Simulation summary

With N12-SX, we obtain for RbO4Br(1 0 0) surface (Pnma, #62) (14.1 Å film) a valence band maximum below the vacuum level of 8.3 eV.

With HSE06, we obtain for the (1 1 0) facet of zinc dioxide (ZnO2) (Pa-3, #205) (5.2 Å film) a valence band maximum below the vacuum level of 6.1 eV.

Calculations on Pb2AuI7(1 0 0) surface (P-1, #2) (12.9 Å film) with PBEsol yield a valence band maximum below the vacuum level of 5.8 eV.

Calculations on a sheet of Ca2CdI6 (C2/m) (1 layer) with HSE06+D3 yield a valence band maximum below the vacuum level of 7.3 eV.

Calculations on an isolated sheet of MnCoO4 (C2/m, #12) (2 layers) with HSE06+D3(BJ) (remark: doubtful: this k-mesh is coarse for a metal) yield a valence band maximum below the vacuum level of 9.4 eV.

With r2SCAN, we obtain for SrRu2O6(11-20) surface (P-31m, #162) (5.2 Å film) a valence band maximum below the vacuum level of 5.3 eV.

Calculations on Cs2LiCrBr6(10-10) surface (P-3m1, #164) (19.3 Å film) with HSE06 yield a valence band maximum below the vacuum level of 6.3 eV.

With r2SCAN, we obtain for the (001) surface of Bi2O2S (Pnnm) (9.5 Å film) a valence band maximum below the vacuum level of 4.9 eV.

Calculations on CdInAsS(11-20) surface (R3m, #160) (12.7 Å film) with PBEsol yield a valence band maximum below the vacuum level of 5.3 eV.

Calculations on Cd5Se2Te3(1 0 0) surface (Imm2, #44) (9.0 Å film) with vdW-DF2 yield a valence band maximum below the vacuum level of 5.7 eV.

With r2SCAN+SOC, we obtain for In2NAs(1 1 0) surface (Pmc21, #26) (6.7 Å film) a valence band maximum below the vacuum level of 5.3 eV.

Calculations on β-strontium carbodiimide(11-20) surface (7.9 Å film) with PBEsol yield a valence band maximum below the vacuum level of 4.1 eV.